Compound, Case, Theory, Remark, Reaction energy for dissociation at 0 K [eV]
gas-phase dissociation IrCp(thf)⁺ → IrCp + THF⁺, thf: tetrahydrofuran, ωB97M-V//ωB97X-D3(BJ), not checked against measurements, 5.13
gas-phase elimination of an atomic fluorine anion from MoF2Cl⁻ to leave MoFCl, -, ωB97M-V//ωB97X-D3(BJ), not checked against measurements, 3.69
gas-phase dissociation Co(tmeda)⁻ (in loosely held pieces) → Co⁻ + tmeda, tmeda: tetramethylethylenediamine, ωB97M-V//ωB97X-D3(BJ), not checked against measurements, 0.24
gas-phase dissociation Ge(OH)(dmap)⁺ → Ge(dmap) + OH⁺, dmap: 1-dimethylamino-2-propoxo, ωB97M-V//ωB97X-D3(BJ), not checked against measurements, 9.78
gas-phase dissociation MgCpBr⁻ → MgCp⁻ + Br, -, ωB97M-V//ωB97X-D3(BJ), not checked against measurements, 3.54
gas-phase dissociation AsHMe⁺ → AsH + CH3⁺, -, ωB97M-V//ωB97X-D3(BJ), not checked against measurements, 3.82
the gas-phase dissociation RuOBr4⁻ → RuBr4 + O⁻, -, ωB97M-V//ωB97X-D3(BJ), "not checked against measurements; unsure, as CCSD(T) disagrees", 6.08
dissociation of IrBr(CO)3⁺ into IrBr(CO)2⁺ and CO in the gas phase, -, ωB97M-V//ωB97X-D3(BJ), not checked against measurements, 1.84
cleavage of free SeO2Cl2⁺ into SeOCl2 and O with the charge retained on the O fragment, -, ωB97M-V//ωB97X-D3(BJ), not checked against measurements, 4.48
gas-phase fragmentation of the Ru(CO)(PH3)⁻ anion to Ru(CO)⁻ and neutral PH3, -, ωB97M-V//ωB97X-D3(BJ), "not checked against measurements; unsure, as CCSD(T) disagrees", 1.11
gas-phase fragmentation [RuH2Cl]⁺ (rearranged structure) → H⁺ + RuHCl, -, ωB97M-V//ωB97X-D3(BJ), not checked against measurements; a ground state's spin is unsure, 7.77
gas-phase dissociation Ru(EtCp)Me⁻ → RuMe⁻ + EtCp, -, ωB97M-V//ωB97X-D3(BJ), not checked against measurements; a ground state's spin is unsure; spin-contaminated, 3.58
cleavage of free TaF2⁺ into TaF and F with the charge retained on the F fragment, -, ωB97M-V//ωB97X-D3(BJ), not checked against measurements, 15.82
gas-phase elimination of an atomic oxygen anion from RuOCl2⁻ to leave RuCl2, -, ωB97M-V//ωB97X-D3(BJ), "not checked against measurements; unsure, as CCSD(T) disagrees", 5.68
gas-phase dissociation CoMe(CO)4⁻ (rearranged) → Co(CO)4 + CH3⁻, -, ωB97M-V//ωB97X-D3(BJ), not checked against measurements; the double hybrid and the other functionals disagree, 2.51
gas-phase dissociation MoCp(CO)2⁻ → Mo(CO)2⁻ + Cp, -, ωB97M-V//ωB97X-D3(BJ), not checked against measurements, 4.84